First-principles data

| compound | symmetry | case | functional | remark | result |
|---|---|---|---|---|---|
| trigonal KAg2TlSe2 | #164 | - | DFT-r2SCAN | - | K0 35 GPa |
| orthorhombic YSc2GaN4 | #47 | - | DFT-r2SCAN | - | cell volume per atom 11.8 Å³ per atom |
| tetragonal SrCaS4 | #125 | - | DFT-PBEsol | without LO-TO splitting | highest-frequency Γ mode without LO–TO splitting 478 1/cm |
| trigonal MgHg4S5 | #156 | -1% [1-100] uniaxial strain | DFT-HSE06 | - | computed band-gap energy 0.73 eV |